- α-cristobalite SiO2(101) with 4.9 single silanols per nm², C atom (in C12H34N4Zr; bonded to 3 H and N; C-N 1.45 Å) of reacted Zr(NEtMe)4 (turned into C12H34N4Zr (with H2 from the slab, on O)), coverage 0.61 per nm²: PBEsol ΔSCF on r²SCAN+rVV10 geometries (remark: its lab check passed, but had no case like this; other products may be lower) core-level C 1s binding energy (from the vacuum level of the adsorbate-free surface, calibrated to one measured line) 291.91 eV